Calculated properties

SnH3BrClF [Pnma]; HSE06+D3(BJ); computed energy gap: 4.04 eV
MgCdHg2Se4 [Pmm2]; r2SCAN; computed energy gap: 0.57 eV
Au2N4TeSe [P-1], P-1-ordered, unlike-pair fraction 100%; LDA; computed energy gap: 1.06 eV
orthorhombic ZnSiN2 [Pna2_1], +5.4% [100]/[010] shear strain; LDA; computed energy gap: 3.35 eV
PtFeSr2O6 [R-3]; PBEsol; computed energy gap: 0.00 eV
CaTaO2 [C2/m]; sX-LDA; computed energy gap: 0.00 eV
cubic perovskite PbRbCl3; HISS; computed energy gap: 3.06 eV
Al5GaP6 [P31m], ε_[11-20] = +1%, uniaxial; GW (G0W0 from PBE); computed energy gap: 2.46 eV